Relaxed structures from a DFT study of Nb on Zr's site next to a vacancy of O in ZrO2 (P21/c); on the O site with 4 Zr at a mean 2.21 Å

They can include metastable forms, forms that only their symmetry keeps from distorting, and reference structures, such as a clean host or a free molecule. Many lattices were held, and may come from another functional. Learned potentials proposed many of the starting structures, and made any amorphous part.

A supercell with the defect (1 Nb, 95 O and 47 Zr atoms, charge -1, net moment 2 μB), relaxed in HSE06:
143
Lattice="-4.2917 -10.4497 -5.2508 4.2917 -10.4497 5.2508 -11.1685 5.2249 5.2802" pbc="T T T"
Zr -3.394 -10.227 -3.746
O -4.954 -9.113 -2.73
O -4.496 -11.786 -2.516
O -4.495 -6.578 -2.49
O -2.621 -14.776 -1.834
O -7.771 -9.548 -1.821
O -2.616 -9.544 -1.845
O -2.62 -4.346 -1.833
Zr -6.061 -10.672 -1.521
Zr -6.056 -5.445 -1.516
Zr -3.819 -13.283 -1.108
Zr -8.968 -8.058 -1.085
Zr -3.817 -8.068 -1.092
O -2.101 -17.379 -0.781
O -7.257 -12.163 -0.781
O -2.11 -12.156 -0.791
O -12.417 -6.937 -0.777
O -7.258 -6.936 -0.773
O -2.104 -6.942 -0.782
O -0.211 -19.608 -0.083
O -5.38 -14.398 -0.123
O -0.239 -14.402 -0.132
O -10.531 -9.181 -0.106
O -5.383 -9.181 -0.109
O -0.222 -9.179 -0.124
O -10.525 -3.959 -0.108
O -5.38 -3.961 -0.11
O -0.234 -3.971 -0.128
O -4.926 -11.717 0.127
O -10.081 -6.497 0.143
O -4.928 -6.501 0.148
O -3.05 -13.957 0.788
O -8.203 -8.733 0.808
O -3.046 -8.745 0.793
O -13.327 -3.53 0.808
O -8.198 -3.515 0.802
O -3.052 -3.521 0.812
Zr -1.327 -18.082 1.098
Zr -6.492 -12.84 1.111
Zr -1.336 -12.838 1.103
Zr -11.661 -7.612 1.117
Zr -6.496 -7.614 1.122
Zr -1.332 -7.624 1.11
Zr -11.645 -2.387 1.117
Zr -6.485 -2.397 1.112
Zr -1.351 -2.366 1.067
Zr -4.235 -15.454 1.529
Zr 0.901 -15.455 1.524
Zr -9.402 -10.227 1.549
Zr -4.249 -10.228 1.537
Zr -9.4 -5.002 1.542
Zr -4.247 -5.003 1.542
Zr 0.902 -4.997 1.525
Zr -4.246 0.224 1.532
Zr 0.937 -10.226 1.555
O -2.531 -16.572 1.845
O -2.545 -11.354 1.846
O -7.687 -11.341 1.85
O -2.54 -6.136 1.849
O -7.686 -0.905 1.85
O -12.84 -6.118 1.859
O -7.688 -6.12 1.854
O -2.548 -0.898 1.853
O -5.802 -14.332 2.507
O -0.657 -14.335 2.499
O -10.965 -9.1 2.522
O -5.81 -9.105 2.517
O -0.669 -9.117 2.502
O -10.957 -3.875 2.525
O -5.809 -3.882 2.517
O -0.659 -3.881 2.5
O -5.807 1.345 2.513
O -5.358 -17.017 2.762
O -10.512 -11.784 2.779
O -5.361 -11.793 2.764
O -0.212 -11.794 2.756
O -10.514 -6.561 2.773
O -5.37 -6.568 2.796
O -0.202 -6.578 2.753
O -10.511 -1.331 2.777
O -5.357 -1.343 2.764
O -3.474 -14.776 3.426
O -8.595 -14.748 3.421
O -8.633 -9.546 3.436
O -3.481 -9.548 3.425
O 1.695 -9.53 3.388
O -8.628 -4.32 3.428
O -3.48 -4.332 3.434
O -8.627 0.895 3.436
Zr -6.927 -15.901 3.741
Zr -1.767 -10.675 3.734
Zr -1.762 -5.453 3.733
Zr -6.931 -0.218 3.743
Zr -12.076 -10.673 3.757
Zr -6.931 -10.679 3.75
Zr -6.936 -5.452 3.761
Zr -12.078 -5.444 3.754
Zr -12.084 -0.231 3.761
Zr 0.513 -8.094 4.14
Zr -9.849 -13.316 4.181
Zr -4.675 -13.287 4.164
Zr 0.508 -13.27 4.161
Zr -9.836 -8.055 4.176
Zr -4.68 -8.07 4.179
Zr -9.829 -2.835 4.177
Zr -4.674 -2.835 4.163
Zr -9.87 2.411 4.175
O -8.128 -12.157 4.489
O -2.969 -12.164 4.473
O 2.18 -12.201 4.473
O -8.131 -6.931 4.477
O -2.976 -6.933 4.481
O -8.12 -1.712 4.482
O -6.234 -9.198 5.146
O -1.084 -9.183 5.132
O -6.238 -3.96 5.141
O -10.938 -11.714 5.408
O -5.783 -11.729 5.396
O -0.642 -11.719 5.388
O -10.945 -6.497 5.405
O -0.644 -6.483 5.387
O -10.941 -1.277 5.408
O -5.789 -1.27 5.398
O -10.894 3.93 5.372
O -5.803 -6.51 5.472
O -9.047 -3.52 6.049
O -9.085 -8.746 6.065
O -3.894 -8.749 6.05
O 1.24 -8.731 6.052
O -3.911 -3.492 6.056
O -9.074 1.72 6.078
Zr -7.372 -7.621 6.405
Zr -2.194 -7.609 6.361
Zr -7.351 -2.385 6.38
Zr -5.094 -10.224 6.802
Zr -5.116 -4.99 6.805
O -8.545 -11.346 7.115
O -8.549 -6.151 7.116
O -3.42 -6.143 7.115
O -8.554 -0.9 7.114
O -6.633 -9.056 7.781
O -6.66 -3.858 7.772
Nb -7.66 -5.511 8.927

A supercell with the defect (1 Nb, 95 O and 47 Zr atoms, charge -1), relaxed in HSE06:
143
Lattice="-4.2917 -10.4497 -5.2508 4.2917 -10.4497 5.2508 -11.1685 5.2249 5.2802" pbc="T T T"
Zr -3.392 -10.224 -3.753
O -4.953 -9.111 -2.742
O -4.491 -11.789 -2.527
O -4.492 -6.574 -2.487
O -2.621 -14.778 -1.827
O -7.767 -9.545 -1.819
O -2.621 -9.548 -1.84
O -2.621 -4.346 -1.823
Zr -6.058 -10.67 -1.525
Zr -6.055 -5.445 -1.513
Zr -3.818 -13.281 -1.106
Zr -8.969 -8.056 -1.085
Zr -3.815 -8.066 -1.093
O -2.093 -17.391 -0.792
O -7.253 -12.164 -0.784
O -2.104 -12.163 -0.795
O -12.429 -6.934 -0.779
O -7.261 -6.932 -0.772
O -2.102 -6.943 -0.786
O -0.204 -19.64 -0.107
O -5.38 -14.399 -0.119
O -0.236 -14.406 -0.128
O -10.535 -9.177 -0.104
O -5.383 -9.18 -0.114
O -0.225 -9.175 -0.122
O -10.532 -3.959 -0.107
O -5.38 -3.963 -0.103
O -0.252 -3.96 -0.133
O -4.919 -11.716 0.122
O -10.087 -6.498 0.143
O -4.929 -6.501 0.151
O -3.046 -13.959 0.792
O -8.204 -8.731 0.81
O -3.046 -8.742 0.797
O -13.34 -3.508 0.821
O -8.198 -3.524 0.801
O -3.058 -3.509 0.827
Zr -1.329 -18.083 1.095
Zr -6.496 -12.839 1.113
Zr -1.331 -12.843 1.106
Zr -11.672 -7.617 1.113
Zr -6.498 -7.614 1.125
Zr -1.33 -7.622 1.109
Zr -11.643 -2.388 1.118
Zr -6.484 -2.405 1.116
Zr -1.353 -2.373 1.069
Zr -4.235 -15.455 1.529
Zr 0.902 -15.453 1.53
Zr -4.245 -10.23 1.536
Zr -9.404 -5.007 1.542
Zr 0.903 -4.996 1.524
Zr -4.247 0.22 1.534
Zr -9.404 -10.223 1.551
Zr 0.935 -10.221 1.554
Zr -4.249 -5.005 1.551
O -2.527 -16.577 1.841
O -2.54 -11.355 1.842
O -7.682 -11.327 1.848
O -2.538 -6.131 1.848
O -2.544 -0.895 1.849
O -12.839 -6.112 1.854
O -7.695 -6.128 1.861
O -7.682 -0.913 1.852
O -5.806 -14.333 2.508
O -0.66 -14.335 2.506
O -10.972 -9.102 2.522
O -5.807 -9.102 2.518
O -0.67 -9.118 2.499
O -10.962 -3.881 2.526
O -5.813 -3.883 2.525
O -0.66 -3.883 2.503
O -5.805 1.346 2.515
O -5.36 -17.016 2.761
O -10.508 -11.782 2.778
O -5.357 -11.792 2.761
O -0.202 -11.796 2.751
O -10.516 -6.563 2.776
O -5.373 -6.565 2.802
O -0.198 -6.581 2.751
O -10.512 -1.343 2.771
O -5.352 -1.342 2.768
O -3.474 -14.779 3.424
O -8.608 -14.749 3.437
O -3.478 -9.551 3.428
O 1.684 -9.563 3.399
O -8.636 -9.542 3.447
O -8.63 -4.318 3.431
O -3.482 -4.336 3.446
O -8.627 0.896 3.435
Zr -6.935 -15.901 3.743
Zr -6.929 -10.674 3.75
Zr -1.767 -10.676 3.736
Zr -1.759 -5.455 3.735
Zr -6.936 -0.214 3.745
Zr -12.077 -10.671 3.756
Zr -6.944 -5.454 3.771
Zr -12.08 -5.443 3.754
Zr -12.082 -0.229 3.757
Zr 0.517 -8.105 4.138
Zr -9.848 -13.302 4.181
Zr -4.676 -13.289 4.162
Zr 0.508 -13.266 4.167
Zr -4.679 -8.069 4.182
Zr -9.836 -8.047 4.181
Zr -9.83 -2.832 4.175
Zr -4.675 -2.833 4.171
Zr -9.894 2.417 4.158
O -8.124 -12.155 4.485
O -2.969 -12.168 4.471
O 2.174 -12.186 4.47
O -8.14 -6.922 4.492
O -2.974 -6.935 4.479
O -8.122 -1.712 4.48
O -6.232 -9.2 5.149
O -1.084 -9.185 5.131
O -6.245 -3.963 5.149
O -10.938 -11.719 5.409
O -5.779 -11.734 5.392
O -0.645 -11.722 5.39
O -10.94 -6.493 5.409
O -0.64 -6.487 5.385
O -10.94 -1.267 5.404
O -5.79 -1.266 5.398
O -10.908 3.952 5.35
O -5.797 -6.521 5.483
O -3.887 -8.755 6.051
O -9.098 -8.717 6.094
O 1.243 -8.735 6.05
O -9.058 -3.505 6.058
O -3.924 -3.472 6.074
O -9.096 1.733 6.08
Zr -7.365 -7.629 6.43
Zr -2.194 -7.608 6.362
Zr -7.352 -2.385 6.38
Zr -5.086 -10.233 6.797
Zr -5.131 -4.993 6.816
O -8.543 -11.337 7.107
O -8.483 -6.081 7.103
O -3.426 -6.141 7.114
O -8.55 -0.889 7.108
O -6.625 -9.091 7.774
O -6.687 -3.854 7.781
Nb -7.638 -5.536 8.9
